According to r2SCAN, H interstitial in amorphous In-Hf-O (In:Hf = 5:1) (charge state +1, H forms a hydroxyl on an O with two In neighbours (2.22, 2.40 Å) and one Hf (2.43 Å), nearest other O 1.82 Å from H) (remark: a learned potential made the glass; this method's wavenumbers just missed their lab check) has a harmonic O-H stretch wavenumber of 3365 cm-1, a O-H bond length of 0.985 Å and a Bader charge of H of 0.60 e.
According to r2SCAN, H interstitial in amorphous In-Zn-O (In:Zn = 5:1) (charge -1, hydroxyl O bonded to Zn at 2.09 Å and In at 2.19 and 2.28 Å, next O at 1.62 Å from H) (remark: a learned potential made the glass; this method's wavenumbers just missed their lab check) has a harmonic O-H stretch wavenumber of 2731 cm-1, a O-H bond length of 1.016 Å and a Bader charge of H of 0.63 e.
According to r2SCAN, H interstitial in amorphous In-Ta-O (In:Ta = 5:1) (charge +1, H bonded to an O whose In neighbours lie at 2.18, 2.26, 2.40 Å, next O at 1.94 Å from the H) (remark: a learned potential made the glass; this method's wavenumbers just missed their lab check) has a harmonic O-H stretch wavenumber of 3440 cm-1, a O-H bond length of 0.983 Å and a Bader charge of H of 0.61 e.
At the r2SCAN level, H_i in amorphous SnO2 (charge state +1, H forms a hydroxyl on an O with two Sn neighbours (2.10, 2.14 Å), nearest other O 2.34 Å from H) (remark: a learned potential made the glass; this method's wavenumbers just missed their lab check) shows a harmonic O-H stretch wavenumber of 3588 cm-1, a O-H bond length of 0.976 Å and a Bader charge of H of 0.63 e.
At the r2SCAN level, H interstitial in amorphous In-Mg-Zn-O (In:Mg:Zn = 3:1:2) (charge -1, H bonded to an O whose In neighbours lie at 2.21, 2.23, 2.25 Å, next O at 1.54 Å from the H) (remark: a learned potential made the glass; this method's wavenumbers just missed their lab check) shows a harmonic O-H stretch wavenumber of 2450 cm-1, a O-H bond length of 1.031 Å and a Bader charge of H of 0.62 e.
At the r2SCAN level, H interstitial in amorphous In-Sn-O (In:Sn = 5:1) (charge +1, H bonded to an O whose In neighbours lie at 2.12, 2.19, 2.63 Å, next O at 1.51 Å from the H) (remark: a learned potential made the glass; this method's wavenumbers just missed their lab check) shows a harmonic O-H stretch wavenumber of 2610 cm-1, a O-H bond length of 1.021 Å and a Bader charge of H of 0.63 e.